Simulation summary

According to DFT (r2SCAN), interstitial C near the interface of nitrided SiO2 on the polar faces of 4H-SiC (5.4 Å into the 4H-SiC from interface 2, the C face, (000-1), of 4H-SiC against nitrided SiO2, bonded to 1 C + 2 Si at charge +2, bonded to 4 Si at charge -2) (remark: one site in one model; the same calculation in HSE06 missed its lab check) has a defect level (+2/+1) above EV of 4H-SiC of 0.42 eV, a defect level (+1/0) above EV of 4H-SiC of 1.11 eV and a defect level (0/-1) above EV of 4H-SiC of 2.39 eV.